α-cristobalite SiO2(101) with 4.9 Q³ silanols/nm², surface O atom (bonded to Si, and to Ta of the adsorbate; level with the adsorbate-free surface's top heavy atom) beside reacted Ta(NMe2)5 (turned into C10H31N5Ta (with H from the slab, on O)), surface concentration Γ = 0.61 nm⁻² / r²SCAN ΔSCF on r²SCAN+rVV10 geometries (remark: its lab check passed, but had no case like this; other products may be lower) / O 1s BE (vs. E_vac of the adsorbate-free surface, one-point calibration to experiment): 536.33 eV / XPS chemical shift of O 1s from the substrate component: -1.65 eV / ΔBE_initial(O 1s) vs. substrate peak: -0.67 eV / final-state relaxation term in BE(O 1s) − BE(substrate O 1s): -0.98 eV
InGaZnO4 in a low-density amorphous state at 5.24 g/cm³, In atom (bonded to 4 O; to 5 O without the defect; 2.54 Å from the defect) at an O vacancy (charge +2; the missing O was bonded to 1 In, 1 Ga and 1 Zn; nearest metals In at 2.5 Å, Zn at 2.7 Å, Ga at 2.8 Å, Zn at 3.0 Å and In at 3.1 Å) / r²SCAN (remark: such values missed their lab check, which had only other elements; a learned potential made the glass) / ¹¹⁵In C_Q: -247 MHz / η (EFG): 0.76